Task: estimate the r²SCAN+rVV10 result for BF3 adsorbed on fluorinated rutile TiO2(110) with 5.2 terminal and 5.2 bridging F per nm² (intact molecule, surface coverage 0.87 nm^-2) (remark: the surface is metastable, as it has a lower form).
Answer: Q_Bader(adsorbate), net -0.01 e and change in vacuum level on adsorption 0.12 eV

Q: What does LDA give for rutile-type TiO2 ((101) film strained 50% of the way to the lattice of SnO2, space group P1, the ideal rutile cell's axes) (remark: not checked against measurements; its symmetry isn't settled)?
A: The lattice parameter a is 4.627 Å, the b is 4.638 Å, the lattice parameter c is 2.906 Å, the Vf.u. is 31.16 Å3 and the max. cell-angle deviation from 90° is 2.1 °.

Task: estimate the B3LYP-D4/C-PCM result for the Si(CH2CH2CF3)(OH)2–OSiH3 molecule in water (initial state, bond at the dash not yet attacked).
Answer: Si-O bond distance (bond to the leaving group) 1.628 Å

Task: estimate the HSE06 at r²SCAN's lattice result for O replacing C neighboring B replacing C (O_C–B_C) in 4H-silicon carbide (4H structure, charge state -1, defect point group C1).
Answer: mean O–Si distance (defect O to 2 Si neighbours) 1.659 Å and mean B–Si distance (defect B to 4 Si neighbours) 1.956 Å

Q: What does PBE0-D3(BJ) give for gaseous ZrCp(OtBu)3?
A: The permanent electric dipole moment is 0.38 D, the highest occupied molecular orbital eigenvalue, ε_HOMO is -6.70 eV, the theoretical HOMO–LUMO gap is 6.40 eV, the vibrational zero-point energy is 1208.5 kJ/mol, the standard molar entropy S°_m(298 K) is 751 J/(mol K) and the harmonic ν̃ of the most intense IR band is 1062 1/cm.

Q: What does RPBE//rev-vdW-DF2 give for B2 AlIr (remark: not checked against measurements)?
A: The harmonic formation free energy at 200 °C is -0.895 eV atom⁻¹, the harmonic formation free energy at 300 °C is -0.890 eV atom⁻¹ and the harmonic formation free energy at 400 °C is -0.885 eV atom⁻¹.

Q: What does r²SCAN + defect scattering theory give for a substitutional Zr impurity (Zr_Ta) in tantalum [Im-3m] (remark: spin-orbit coupling would change it)?
A: The dilute-limit defect resistivity per at.% is 1.03 μΩ cm per at.%.

Q: What does r2SCAN give for an O atom (bonded to 2 Ga and 1 Zn; 3.31 Å from the defect) at an O vacancy holding two H (charge +2; as one H on metal and a hydroxyl; the missing O was bonded to 3 Ga; nearest metals Ga at 1.8 Å, Ga at 2.4 Å, Ga at 2.8 Å, Ga at 2.9 Å and Ga at 3.1 Å) in a-In–Ga–Zn–O with cation ratio In:Ga:Zn = 1:4:1 (remark: not checked against measurements; a learned potential made the glass; without the cell's charged background, about 0.2 eV higher per unit of positive charge; with the core hole its sign may differ)?
A: The initial-state oxygen 1s core-electron binding energy minus its mean value in the film without defects is -0.36 eV and the initial-state O 1s core-level binding energy shift relative to the same atom in the defect-free structure is 0.00 eV.

Task: estimate the LAK ΔSCF on r²SCAN geometries result for an O atom (neighbours Zn at 1.98 Å (which has 4 O), In at 2.13 Å (6 O), In at 2.19 Å (6 O), In at 2.23 Å (5 O)) in a-In–Ga–Zn–O with cation ratio In:Ga:Zn = 3:1:2 (defect-free quenched configuration #2) (remark: not checked against measurements; a learned potential made the glass).
Answer: O 1s binding energy relative to the average for oxygen in the defect-free film -0.53 eV

Q: What does r²SCAN+rVV10 give for wz-Al0.75Sc0.25N with a cation-site Ga concentration of 8.33% ((0001) film, -3% biaxial strain, one Al32Sc12Ga4N48 SQS) (remark: not checked against measurements)?
A: The static dielectric constant in the c-plane, strain-clamped is 8.91 and the ε33^S (static) is 10.64.

Task: estimate the PBEsol on HSE06 geometries result for the O vacancy neighboring Ge replacing Al (V_O–Ge_Al) in alpha-alumina [R-3c] (charge 0, spin 1/2, about C1 symmetry, nucleus: Al with 5 O at 1.82 to 1.98 Å, 3.18 Å from the atom with the most spin) (remark: the isotropic part lacks core polarization).
Answer: isotropic hyperfine parameter a for ²⁷Al 115 MHz and axial part b of the aluminum-27 hyperfine interaction (A∥ = A_iso + 2b) 8.27 MHz

Task: estimate the transition-state theory on optB88-vdW//r²SCAN+rVV10 result for the reaction MoO2Cl2 → MoO2Cl* + Cl* at a full inhibitor layer of butylphosphonic acid (bound by BuPO3H2 → PC4H10O3* + ½ H2; 5.4 per nm²) on clean Cu(111) surface (lateral cell area 1.48 nm², under 10 Pa of gas) (remark: not checked against measurements; from a constrained structure, not a true saddle; includes a rearrangement of the surface; the inhibitors move aside, over an unknown barrier; the product can fall back, so it assumes a further step that takes 1 s; the top may be a constrained point on the way into the layer; with estimated vibrations).
Answer: log10(r_net / s⁻¹) per site at 250 °C, competing reactions neglected -21.2, log10(r_net / s⁻¹) per site at 400 °C, competing reactions neglected -19.4 and log10(r_net / s⁻¹) per site at 550 °C, competing reactions neglected -18.1

Task: estimate the r2SCAN result for the N-for-O substitution in amorphous Ga-Zn oxide with 1 Ga to every 5 Zn (total charge 0, r(N–Ga) = 1.85 Å, r(N–Zn) = 1.92 Å and 1.97 Å) (remark: a learned potential made the glass).
Answer: Bader charge of that N -1.15 e

Task: estimate the ωB97M-V//ωB97X-D3(BJ) result for the gas-phase ion-pair formation e⁻ + YCl2(OMe) → YCl2⁺ + OCH3⁻ + e⁻ (remark: not checked against measurements).
Answer: thermochemical reaction threshold ΔE(0 K) 10.15 eV

Task: estimate the r²SCAN+rVV10 result for a 2-atom Co cluster on Si(111), with one CH3 on each top Si atom (lowest heaped or upright form) (remark: may include a change of the surface itself).
Answer: closest Co···Co contact within the cluster 2.18 Å, shortest bond length to surface H 1.87 Å, Q_Bader of the cluster 0.04 e, Hirshfeld net spin population N↑ − N↓ of the cluster 4.0 μB and metal–support adhesion energy of the whole cluster, with the free cluster held in its adsorbed shape (positive if bound) 0.73 eV

Task: estimate the r²SCAN+rVV10//rev-vdW-DF2 result for Rh–acac bond cleavage on Rh(111) (Rh(acac)(CO)* → Rh(CO)* + acac*) (acac: acetylacetonate) (remark: the same calculation in rev-vdW-DF2 missed its lab check; the slab's lower magnetic state isn't used).
Answer: ETS − EIS, with the adsorbed reactant as initial state 0.99 eV